Computed values

[PBEsol] Al₂GaIn₃N₆ [Pm], ordered Pm structure with 38% unlike-atom pairs: total energy with respect to the Pm configuration with 50% unlike-atom pairs = 0.458 meV/atom